First-principles data

a (001)-oriented Hf2Ti2N3 surface in C2/m (15.2 Å film) was studied in hybrid DFT (HSE06), where its density of states within about 0.2 eV of the Fermi level equals 0.364 states/eV per atom. Cd substituting for Cu in Au4CuSn3 in P-6m2 (1 in 4) was studied in hybrid DFT (HSE06), where its substitution energy equals -0.9 eV. AgIn2Sn2 in I4mm was studied in DFT-PBEsol, where its calculated band gap equals 0.0 eV. Within optB88-vdW, Pt-site Nb in Ba4PtO6 in R-3c (1 in 4) (remark: doubtful) is found to have a net spin moment of the cell of 0.001 μB and a largest spin moment on one atom of 0.000 μB. CuInSi2O6 in R3 was studied in DFT (r2SCAN), where its lattice constant a equals 4.802 Å and its lattice constant c equals 14.68 Å. P substituting for N in Ca3GeN3 in R-3 (1 in 12) was studied in SG4, where its calculated widest gap near the Fermi level equals 0.591 eV and its calculated gap between filled and empty levels equals 0.591 eV. Within TPSS, an isolated sheet of SnFBr in P21/m (2 layers) is found to have a calculated smallest direct gap of 3.597 eV. Within DFT (r2SCAN), O-site Br (3-fold site) in M-YTaO4 (1 in 16) is found to have a net spin moment of the cell of 1 μB. Within DFT (r2SCAN), LaAu4AgGa2 in R-3m is found to have a lattice constant a of 4.457 Å and a lattice constant c of 28.05 Å. A neutral Co-on-Pt antisite defect in CoPtNi2Al4 in I4/mmm (32-atom cell, from the pure elements) was studied in DFT (LDA) (remark: doubtful: it includes the strain energy of another functional's geometry), where its formation energy equals 0.7 eV. A neutral missing Al atom in Ca5Zn2Al in Fmmm (32-atom cell) was studied in r²SCAN+D3(BJ), where its density of states within about 0.4 eV of the Fermi level equals 0.813 states/eV per atom. Within DFT (LDA), Ca-site Sr in CaMgLa2 in P4/mmm (1 in 8) (remark: doubtful: it includes the strain energy of another functional's geometry) is found to have a substitution energy of 0.3 eV. Within DFT (r2SCAN), In3Ga2As3PSb in Cm is found to have a calculated band gap of 0.0 eV. Within LDA+U+SOC, cubic perovskite KUO3 is found to have a calculated band gap of 2.2 eV. Within DFT-PBEsol, Sn-site Bi (6-fold site) in AgIn3Sn2S8 in R3m (1 in 4) is found to have a substitution energy of -0.1 eV. Within hybrid DFT (HSE06), CsRb2Cr3Se6 in Cm is found to have a net magnetic moment of 0.8 μB per atom.